With PET-OMAD-S (machine-learned potential), we obtain for NbO (Pm$\bar{3}$m, No. 221) a compression modulus of 236 GPa. With PET-OMAD-S (machine-learned potential), we obtain for LuBSe3 (R-3c) a volume per atom of 23.7 Å^3/atom.